Calculated properties

r2SCAN predicts that Ge3SnPb4 (Cm, monoclinic) (remark: doubtful: the cell and its end members may not have kept one structure) has an energy of mixing from Ge3Sn5 and Ge3Pb5 in the Fmm2 structure of 10.77 meV/atom.